## Cd3SeTe2 (Cm), -0.5% uniaxial strain along [001]
DFT (PBEsol) results
lattice constant a: 14.92 Å
lattice constant b: 4.515 Å
lattice constant c: 12.61 Å
density: 5.793 g/cm³
mean distance to the nearest neighbour: 2.723 Å
shortest distance from Se to its first shell of neighbours: 2.641 Å

## Bi2As2SeTe2S3, 2D sheet
r²SCAN+rVV10 results
remark: doubtful
ionization energy: 5.57 eV

## HgZnSTe (R3m, no. 160)
DFT (PBEsol) results
volume: 26.5 Å³ per atom

## Ag2GaVTe4 (I-4), +3% uniaxial strain along [001]
PBE0 results
magnetic moment: 0.25 μB per atom

## SnGeO4 (P-421m), +2.25% shear strain between [100] and [001]
DFT (PBEsol) results
mean distance to the nearest neighbour: 1.925 Å
shortest distance from Ge to its first shell of neighbours: 1.893 Å
longest distance from Ge to its first shell of neighbours: 1.951 Å

## LiMnRhO4 (Imma, no. 74), -2% strain applied along the [100] axis
DFT (PBEsol) results
volume: 10.0 Å³ per atom

## SnSiO4 (Pmma), at 1.5 GPa
DFT (r2SCAN) results
electron effective mass: 0.56 electron masses

## Ge2NPO (Cc, no. 9), (001)-plane biaxial strain: +3.6%, cell clamped out of plane
DFT (PBEsol) results
mean in-plane stress, positive in tension: 3.975 GPa

## GeSi5C6 (P3m1, no. 156), -1.5% strain applied along the [11-20] axis
GFN1-xTB (tight binding) results
hole mass (harmonic mean over directions): 0.895 m_e
energy relative to the unstrained cell: 2.807 meV/atom
uniaxial stress, positive in tension: -5.250 GPa

## FePt2Ni (P4/mmm), +2.25% shear strain between [100] and [001]
DFT (LDA) results
calculated band gap: 0.00 eV

## titanium orthosilicate (TiSiO4) (F-43m, no. 216)
DFT (PBEsol) results
formation energy: -2.96 eV per atom

## Cs2SnCdI6 (P4/m, no. 83), under biaxial strain of +0.75% in the (100) plane
SevenNet-0 (machine-learned potential) results
energy relative to the unstrained cell: 0.393 meV/atom
mean in-plane stress, positive in tension: 0.180 GPa